Simulation summary

C₅₀H₅₆F₄N₄S₂ (P1̄, No. 2) was studied in HSE06+D3(BJ), where its electron effective mass equals 1.82 m_e.
Within PET-MAD-S 1.6 (machine-learned potential), Rb₂InAuH₆ (I4/mmm, No. 139) is found to have a lowest optical phonon frequency at Γ (imaginary shown as negative) of 83.13 cm⁻¹.